Task: estimate the r2SCAN ΔSCF on r2SCAN+rVV10 geometries result for a Si atom (in H9NSi3; bonded to 4 H and N, and to O of the surface) of reacted trisilylamine (rearranged) on clean MgO(100) (coverage 0.71 × 10¹⁴ cm⁻²) (remark: its lab check passed, but had no case like this; other products may be lower).
Answer: Si 2p3/2 core-level binding energy (CLBE, from the surface's pre-adsorption vacuum level, aligned to one measured peak) 104.50 eV

Task: estimate the ωB97M-V/SMD//B3LYP-D4 result for the second transition state in the aqueous cleavage of the Ge-Ge bond of GeH2(GeH3)-GeH3 (a cluster model of germanium) by HO2⁻ (keeping its O-O bond) (3 further explicit waters, etchant at 1 mol/L, direct path with no adduct; at this point: H transfer).
Answer: intrinsic atomic orbital partial charge on the central germanium atom 0.69 e and IAO charge on the leaving Ge -0.06 e

Q: What does r2SCAN+rVV10 give for the band of the bend of OH bonded to Mo and Si (one mode per cell) at the reacting site before the step O-H* + O-MoCl4* → (O)2MoCl3* + HCl (earlier: MoCl5 binds at O-H and loses Cl as HCl) on amorphous SiO2 with 4.1 OH/nm² (simulation cell of 1.5 nm²) (remark: not checked against measurements; one small patch, and a learned potential made the glass)?
A: The integrated IR absorption intensity per cell, polarised along the surface normal is 57 km/mol.

Q: What does transition-state theory on r2SCAN+rVV10 give for the reaction Ru(tmm)(CO)3 → Ru(tmm)(CO)2* + CO (Ru(tmm)(CO)3 = tricarbonyl(trimethylenemethane)ruthenium) at a full inhibitor layer of butylphosphonic acid (bound by BuPO3H2 + OH* → PC4H10O3* + H2O; 5.4 per nm²) on amorphous Al2O3 with 7.2 OH/nm² (1.11 nm² surface unit cell, gas-phase pressure of 10 Pa) (remark: not checked against measurements; a structure isn't fully relaxed; a surface atom is drawn up, over an unknown barrier; from a constrained structure, not a true saddle; one patch of a glass that a learned potential made; the final products' energy is unknown; the reference layer relaxed to a lower form; the slab has a lower form; with estimated vibrations)?
A: The lg(r_net / s⁻¹) per site, competing pathways excluded, T = 150 °C is -179.3, the lg(r_net / s⁻¹) per site, competing pathways excluded, T = 250 °C is -145.1 and the lg(r_net / s⁻¹) per site, competing pathways excluded, T = 350 °C is -121.8.

Task: estimate the harmonic transition-state theory on RPBE//rev-vdW-DF2 result for CH4* → CH3* + H* on the Si-terminated NbSi2(10-12) surface (remark: the surface itself rearranges).
Answer: log10 of the forward rate constant in s⁻¹ at 200 °C -3.4, log10 of the forward rate constant in s⁻¹ at 300 °C -1.1, log10 of the forward rate constant in s⁻¹ at 400 °C 0.6, log10 of the site-normalized backward rate constant in s⁻¹ at unit coverages, 300 °C 1.2 and log₁₀ of the surface reaction probability per collision from the gas phase at 300 °C -14.2

Q: What does HSE06 give for polar orthorhombic (Pca21) ZrO2 with Al on 12.5% of the cation sites, Ti on 6.25% of the cation sites and compensating vacancies on 3.12% of the O sites (stress-free, one quasi-random Zr26Al4Ti2O62 cell, single domain, axis 1 the long one and 3 along the polarization as counted from fluorite) (remark: not checked against measurements; the polar phase is strongly distorted; uncertain, as one strain is very soft)?
A: The piezoelectric strain constant d33 is -21.4 pm/V, the piezoelectric strain constant d31 is -22.6 pm/V, the piezoelectric strain constant d32 is -1.7 pm/V, the piezoelectric strain constant d15 is -193.9 pm/V and the piezoelectric strain constant d24 is 104.4 pm/V.

Q: What does r2SCAN ΔSCF on r2SCAN+rVV10 geometries give for a surface W atom (bonded to 10 W, and to Cl of the adsorbate; level with the adsorbate-free surface's top heavy atom; one of 7 alike) beside reacted SiCl4 (split into ClSi (on W) and 3 × Cl (on W)) on clean W(110) (coverage 0.88 × 10¹⁴ cm⁻²) (remark: its lab check passed, but had no case like this; other products may be lower)?
A: The W 4f7/2 core-level binding energy relative to EF (calibrated against one experimental peak) is 31.26 eV, the W 4f7/2 core-level shift with respect to the substrate line is -0.14 eV, the initial-state W 4f7/2 chemical shift referenced to the substrate signal is 0.04 eV and the final-state component of the W 4f7/2 CLS (referenced to the substrate line) is -0.18 eV.

Q: What does HSE06-D3(BJ)//r2SCAN+rVV10 give for tetrakis(dimethylamido)hafnium adsorbed on amorphous HfO2 with 6.7 OH/nm² (supercell area of 1.19 nm²) (remark: not checked against measurements; includes a rearrangement of the surface; one patch of a glass that a learned potential made)?
A: The molecular ΔE_ads (negative for binding) is -2.09 eV.

Task: estimate the ωB97X-D3(BJ) result for gaseous TaO2Cl⁻ (doublet, anion of: chlorodioxotantalum).
Answer: harmonic vibrational wavenumber (mode 1 of 6, in increasing order) 94 cm-1, harmonic vibrational wavenumber (mode 2 of 6, in increasing order) 146 cm-1, harmonic vibrational wavenumber (mode 3 of 6, in increasing order) 276 cm-1, harmonic vibrational wavenumber (mode 4 of 6, in increasing order) 354 cm-1, harmonic vibrational wavenumber (mode 5 of 6, in increasing order) 889 cm-1 and harmonic vibrational wavenumber (mode 6 of 6, in increasing order) 957 cm-1

Q: What does HISS give for O vacancy with added F near the amorphous HfO2/amorphous In2O3 interface (distance from interface 1 into the amorphous In2O3: 6.5 Å) (remark: one site in one model; shallow levels aren't counted)?
A: The stable charge state q for any EF in the a-In2O3 gap is 1 e.

Q: What does r2SCAN+rVV10 give for a surface Ta atom (bonded to H and 10 Ta, and to S of the adsorbate; 0.1 Å above the adsorbate-free surface's top heavy atom) beside reacted EtSH (split into C2H5S (on Ta) and H (on Ta)) on bare Ta(110) (coverage 0.81 per nm²) (remark: other products may be lower)?
A: The d_Ta-H is 2.00 Å, the smallest bond length d(Ta–Ta) is 2.82 Å, the longest Ta–Ta bond is 3.32 Å and the interatomic distance of the Ta-S bond (substrate to adsorbate) is 2.73 Å.

Task: estimate the binary-encounter-Bethe (BEB) theory on Hartree-Fock orbitals with an ωB97M-V threshold result for gaseous Ta(NtBu)(NEt2)3 (name: (tert-butylimido)tris(diethylamido)tantalum (TBTDET)) (remark: not checked against measurements; Hartree-Fock's electronic state may differ from DFT's).
Answer: total electron ionization cross section at 8 eV 0.151 Å², total electron ionization cross section at 10 eV 0.850 Å², total electron ionization cross section at 12 eV 2.29 Å², total electron ionization cross section at 15 eV 6.55 Å², total electron ionization cross section at 20 eV 18.3 Å² and total electron ionization cross section at 30 eV 36.3 Å²

Q: What does rev-vdW-DF2//r2SCAN+rVV10 give for the etch step *AlF2 + HCl(g) → *AlF2-Cl + H (on 1 N) (HCl splitting its H-Cl bond) on AlN(0001), with three F for every four top Al atoms (cell area 1.00 nm²) (remark: not checked against measurements; a higher saddle may lie on the way; a lower path may exist; other bonds change too; the polar slab has an unscreened field; the product isn't quite the equation's; the saddle covers only a later part of the step; the saddle covers only part of the step)?
A: The reverse activation energy is 0.75 eV.

Task: estimate the scalar-relativistic r2SCAN result for an isolated pair of neutral Rb and Hf atoms (lowest electronic state found).
Answer: energy spacing of the two most stable electronic configurations identified at an interatomic distance of 2.6 Å 0.28 eV, energy spacing of the two most stable electronic configurations identified at an interatomic distance of 2.8 Å 0.28 eV and energy spacing of the two most stable electronic configurations identified at an interatomic distance of 3 Å 0.30 eV

Q: What does rev-vdW-DF2//r2SCAN+rVV10 give for the reaction Al* + 3 F* + Al(CH3)3(g) → Al vacancy + AlF2(CH3)(g) + AlF(CH3)2(g) at a top Al atom (originally bonded to 4 F and 2 O) on AlOF in amorphous form (on a reconstructed surface, cell area 1.39 nm²) (remark: r2SCAN+rVV10 missed its lab check on which materials etch; one site of one small amorphous model)?
A: The net reaction energy per atom removed is 4.24 eV.

Task: estimate the scalar-relativistic Hartree-Fock result for a single gas-phase pair of neutral Ni and Sb atoms (lowest state found, E(AB) − E(A) − E(B)) (remark: not checked against measurements).
Answer: potential energy of interaction with the atoms 0.3 Å apart 8869.0 eV, potential energy of interaction with the atoms 0.35 Å apart 5970.6 eV, potential energy of interaction with the atoms 0.4 Å apart 4175.3 eV, potential energy of interaction with the atoms 0.45 Å apart 3004.6 eV, potential energy of interaction with the atoms 0.5 Å apart 2145.8 eV and potential energy of interaction with the atoms 0.6 Å apart 1145.7 eV

Task: estimate the ωB97M-V/SMD//B3LYP-D4 with no outer waters result for the aqueous conversion of [VO2Cl(H2O)3] (distorted octahedral, singlet) to [VOCl(OH)2] (tetrahedral, singlet) (any H2O consumed or released counted as liquid water) (remark: not checked against measurements).
Answer: ΔG° at 25 °C -21.8 kJ/mol

Task: estimate the r2SCAN+rVV10 result for the reaction Zr(OiPr)* + F* + iPrOH(g) → Zr(OiPr)2* + HF(g) at a top Zr atom (originally bonded to 6 F) on β-phase ZrF4(100) (cell area 1.54 nm²) (remark: not checked against measurements; a state may be metastable).
Answer: reaction energy of the ligand's uptake 0.15 eV

Q: What does r2SCAN+rVV10 give for the reaction Si-Si + HF → Si-F + H-Si of one molecule with one Si-Si bond in a-Si:H with 10 at.% H (H12Si108 model) (at one 2.37 Å bond picked as typical, with the attacked Si bonded to 4 Si, and the leaving Si to 4 Si at angles of 90°, 96° and 116° to the bond, at the transition state) (remark: a learned potential made the glass; the highest of 2 saddles)?
A: The imaginary frequency (rest of the glass fixed) is 1000 cm-1, the interatomic distance between the attacked and leaving silicon atoms is 2.58 Å, the d(Si–F) between the attacked atom and the F from the molecule is 2.79 Å, the internuclear distance r from the transferred H to the F of the attacking molecule is 1.37 Å and the d(Si_leaving–H_transferred) is 1.82 Å.

Q: What does r2SCAN+rVV10 with HSE06 band edges give for the Cu interstitial in zincblende InAs (F-43m) (best-case growth conditions for incorporation, μ_Cu = 0 eV with the elemental standard state as zero) (remark: a lower state may be missing; not checked against measurements)?
A: The ΔEf(q = +1) with the Fermi energy at the VBM is 0.62 eV and the formation energy for EF in the middle of the band gap is 0.84 eV.

Q: What does B3LYP-D4/C-PCM give for the second transition state in the aqueous cleavage of the Si-Si bond of SiH2(OH)-SiF3 (a cluster model of silicon) by OH⁻ (3 further explicit waters, etchant at 1 mol/L, associative path; at this point: Si-Si breaks)?
A: The length of the Si–Si bond to the leaving group is 2.811 Å and the magnitude of the imaginary frequency ν‡ is 66 cm-1.

Q: What does r²SCAN give for a free-standing (111) slab, 1.07 nm thick, of NiAl (Pm-3m) (13 atomic layers, Al-terminated on both sides, ordered O adlayer of 7.1 atoms/nm² on the top surface, T = 300 K, transport along [10-1]) (remark: not checked against measurements)?
A: The ballistic conductance per unit width for a Fermi level shift of -0.2 eV is 7.75 G₀/nm, the ballistic conductance per unit width for a Fermi level shift of -0.1 eV is 8.34 G₀/nm, the ballistic conductance per unit width for a Fermi level shift of +0.1 eV is 7.17 G₀/nm and the ballistic conductance per unit width for a Fermi level shift of +0.2 eV is 7.46 G₀/nm.

Q: What does HSE06 give for migration of the Mg_Zn–Va_Zn pair in zincite (ZnO) (path: the lowest for long-range travel within one plane, charge -2) (remark: a rival form or path lies close; not checked against measurements)?
A: The pressure derivative of the migration barrier, dE_m/dP is 0.0 Å^3, the strain derivative of the migration barrier for biaxial strain in the (001) plane (tensile positive) is -20 meV/%, the smallest signed change in migration barrier per unit tensile strain over all orientations, uniaxial stress along [100] is -18 meV/% and the max. dE_m/dε over orientations (uniaxial stress ∥ [100], tensile ε > 0) is 0 meV/%.

Q: What does transition-state theory on PBE0-D3(BJ) give for the gas-phase reaction Mg(NEtMe)2 + NH3 → Mg(NH2)(NEtMe) + HNEtMe (remark: not checked against measurements; the saddle lies below the separated products; the reactants first form a complex; the barrier from the reactants' complex may be much higher; at the collision or kT/h limit)?
A: The common logarithm of the pseudo-unimolecular rate constant in s⁻¹ at 300 °C with the co-reactant at 100 Pa is 6.9 and the common logarithm of the pseudo-unimolecular rate constant in s⁻¹ at 400 °C with the co-reactant at 100 Pa is 6.9.

Q: What does PBE0-D3(BJ)//ωB97X-D3(BJ) give for the gas-phase dissociative ionization e⁻ + Mg(OH)(OMe) → Mg(OH) + OCH3⁺ (rearranged) + 2 e⁻ (remark: not checked against measurements)?
A: The minimum energy thermochemically required for the reaction at 0 K is 11.12 eV.

Q: What does PBEsol ΔSCF on r2SCAN+rVV10 geometries give for a C atom (in C5H6F3O2; bonded to 3 H and C) of reacted trifluoroacetylacetone (enol) (turned into C5H6F3O2 (with H from the slab, on Si)) on H-terminated Si(100)-(2×1) (one H per dimer atom) (coverage 0.85 × 10¹⁴ cm⁻²) (remark: not checked against measurements; other products may be lower)?
A: The core-level C 1s binding-energy shift (relative to C bonded to 3 H and C in gaseous Htfac) is -1.77 eV.

Q: What does HSE06 (relaxed in HSE06) + transition-state theory with r2SCAN prefactors give for an O vacancy in amorphous In-Ga-Zn oxide (In:Ga:Zn = 3:2:1) (174-atom sample no. 8) (remark: a learned potential made the glass; not checked against measurements)?
A: The log₁₀(D / cm² s⁻¹) in charge state +2 at 100 °C is -20.6, the log₁₀(D / cm² s⁻¹) in charge state +2 at 200 °C is -16.7, the log₁₀(D / cm² s⁻¹) in charge state +2 at 300 °C is -14.0 and the log₁₀(D / cm² s⁻¹) in charge state +2 at 400 °C is -12.2.

Q: What does ωB97M-V//ωB97X-D3(BJ) give for the encounter complex of RhCl(CO) and SiH2Cl2 en route to the oxidative-addition product Rh(SiH2Cl)Cl2(CO) in the gas phase (triplet state) (remark: not checked against measurements)?
A: The 298 K enthalpy referenced to the isolated reactants is -43.7 kJ/mol.

Q: What does ωB97M-V//ωB97X-D3(BJ) give for the homogeneous gas reaction of Pt(CH3)2 with N2O yielding PtO(CH3)2 and N2 by transfer of an oxygen atom (remark: this method missed its lab check on activation energies)?
A: The enthalpic barrier at 298 K from infinitely separated reactants along the singlet reaction path is 106.0 kJ/mol.

Task: estimate the HSE06 on r2SCAN geometries result for an O atom (bonded to 3 In and 1 Zn at 2.10 to 2.17 Å) in amorphous In-Ga-Zn-O (In:Ga:Zn = 4:2:3) (quenched sample no. 3, free of defects) (remark: such values missed their lab check; a learned potential made the glass).
Answer: ¹⁷O quadrupole coupling C_Q (eQV_zz/h) 2.94 MHz

Task: estimate the RPBE//rev-vdW-DF2 result for SiCl3 adsorbed on Ni-terminated δ-Ni2Si(100) (axes b < a < c) (remark: the same calculation in rev-vdW-DF2 missed its lab check).
Answer: ΔEf (vs. HCl(g), SiH4(g), H2(g)) -2.81 eV

Task: estimate the r2SCAN-D4//ωB97X-D3(BJ) result for the gas-phase dissociation Sn(tBu)(NMe2)3 → Sn(tBu)(NMe2)2 + NMe2 (remark: not checked against measurements).
Answer: ΔE_diss(0 K) 2.02 eV